DFT results

- tetragonal Br1 Cl1 Li6 O2 (P4/mmm, #123), neutral bromine-on-chlorine antisite (Br_Cl), 40-atom cell, μi = μi(pure element): PET-OMat-S (machine-learned potential) defect formation energy 0.70 eV
- monoclinic Ge1 Sb2 Sn1 Te5 (Cm, #8), neutral lithium in an interstitial position (Liᵢ), 36-atom cell, μi = μi(pure element): PBE (remark: doubtful: it includes the strain energy of another functional's geometry) defect formation energy -1.59 eV